First-principles data

[r2SCAN0] CsCl-type TlBr in Pm3̄m, #221: G_iso = 10.2 GPa, orientation-averaged Young's modulus = 26.9 GPa, orientation-averaged Poisson's ratio = 0.315, elastic stiffness coefficient c11 = 42.3 GPa, elastic stiffness coefficient c12 = 15.2 GPa, elastic stiffness coefficient c13 = 15.2 GPa [experiment: shear modulus 8.79 GPa (CsCl type, single crystal, 300 K, Hill average of single-crystal constants, ultrasonic pulse), Young's modulus 23 GPa, Poisson's ratio 0.32, C11 37.34 GPa (single crystal, 300 K), C12 14.8 GPa (cubic, single crystal, 298 K)]
[revPBE, Reuss's bound, as under hydrostatic pressure] apatite Ca₅(PO₄)₃F: bulk modulus = 67 GPa [experiment: bulk modulus 94 GPa (apatite, powder, natural mineral, isotropic compact, extrapolated from high pressure to full density, ultrasonic wave propagation)]